the reaction Pt(cyclo[C(CH2)CHCHCHCH])* → Pt* + cyclo[C(CH2)CHCHCHCH]* on Pt(111) | r2SCAN+rVV10//rev-vdW-DF2 (remark: this method puts whole depositions too far uphill; an adsorbate's ring lies on the surface, and has nearly left its metal) | energy of reaction with all species adsorbed separately: -0.19 eV
reaction AlCl* → Al* + Cl* on Al-terminated D023-ZrAl3(110) | optB88-vdW//rev-vdW-DF2 (remark: this method puts whole depositions too far uphill) | energy of reaction with all species adsorbed separately: -0.33 eV
otherwise hydrogen-covered germanium (110) surface, reaction PH2* + H* → PH* + H2(g) (elimination from an adsorbed fragment; the group's H leaves with the other site's H) at two bonded surface atoms (Ge-PH2 and Ge-H), 1.36 nm² surface cell | rev-vdW-DF2//r2SCAN+rVV10 (remark: not checked against measurements; the path's product lies well above the lowest) | reaction energy including product desorption: 1.85 eV | energy of reaction to the adsorbed products (desorption not included): 1.79 eV | desorption energy of the gaseous product: 0.06 eV
reaction Ni(tmeda)(C2H4)Cl* → Ni(tmeda)Cl* + C2H4* on Al-terminated Ni2Al3(10-11), tmeda: tetramethylethylenediamine | RPBE//rev-vdW-DF2 (remark: this method puts whole depositions too far uphill) | energy of reaction with all species adsorbed separately: -1.90 eV
reaction dmap* → CH3N(CH3)CH2C(CH3)O* + H* on Al/Cu-terminated θ-CuAl2(101), dmap: 1-dimethylamino-2-propoxide | r2SCAN+rVV10//rev-vdW-DF2 (remark: not checked against measurements) | energy of reaction with all species adsorbed separately: 0.46 eV
dissociation of adsorbed CH3CH2OH into adsorbed CH2CH2OH and H on PF3-precovered Rh(111) (3.0 PF3 per nm²), surface cell area 1.01 nm² | optB88-vdW//rev-vdW-DF2 (remark: not checked against measurements) | energy of reaction with all species adsorbed separately: 0.08 eV
vitreous La2Hf2O7, reaction La-O + HF → La-F + H-O of one molecule with one La-O bond, breaking one 2.28 Å bond picked to give a low-energy product, where the target La has 7 bonds to O and the outgoing O has 3 to La, the breaking one meeting the others at 91° and 147° | PBE0-D3(BJ) on r2SCAN+rVV10 geometries (remark: the same calculation in r2SCAN+rVV10 missed its lab check on reaction energies; a learned potential made the glass; other bonds change too; the search is unsure in glasses with a metal; the molecule falls apart with no barrier) | energy of reaction from the separated gas molecule and glass, negative when energetically favored: -2.07 eV
hydrogenated amorphous silicon carbide (SiC:H) with 42% H (modelled as Si40C44H60), reaction Si-C + H2S → Si-SH + H-C of one molecule with one Si-C bond, at one 1.86 Å bond picked as typical, with the attacked Si bonded to 1 H and 3 C, and the leaving C to 4 Si at angles of 95°, 104° and 109° to the bond | r2SCAN on r2SCAN+rVV10 geometries (remark: the same calculation in r2SCAN+rVV10 missed its lab check on reaction energies; the glass is a bond-switching model) | energy of reaction from the separated gas molecule and glass, negative when energetically favored: 1.81 eV
dissociation of SiH2Cl2* into SiHCl2* and H* on the Si-terminated Mo3Si(110) surface precovered with 8.9 Si atoms/nm², surface cell area 1.35 nm² | optB88-vdW//rev-vdW-DF2 (remark: not checked against measurements) | energy of reaction with all species adsorbed separately: -0.78 eV
α-cristobalite SiO2(101) with single silanols (one OH per surface Si) at 4.9 per nm², reaction O-Zr(C5H5)(NMe2)2* + OH → O-Zr(C5H5)(NMe2)(OH)* + NMe2 (ligand's substitution by a radical; following O-H* + ZrCp(NMe2)3 → O-Zr(C5H5)(NMe2)2* + HNMe2; the grafted Zr is bonded to one O of the surface), 1.63 nm² surface cell | ωB97M-V//r2SCAN+rVV10 (remark: not checked against measurements) | overall reaction energy, from separated reactants to separated products: -1.60 eV
the reaction Ni(tmeda)Cl* + AlH(CH3)2Cl* → Ni(tmeda)(CH3)Cl* + AlH(CH3)Cl* on Al-terminated NiAl(100), tmeda: tetramethylethylenediamine | RPBE//rev-vdW-DF2 (remark: this method puts whole depositions too far uphill; a bond is so stretched that an adsorbate may be little more than its pieces) | energy of reaction with all species adsorbed separately: 0.37 eV
SiI3(a) → SiI2(a) + I(a) step on the C49-TiSi2(021) slab terminated by Si (bulk cell with a < c < b) | rev-vdW-DF2 (remark: not checked against measurements; the surface itself rearranges; an adsorbate has partly split) | energy of reaction with all species adsorbed separately: -0.56 eV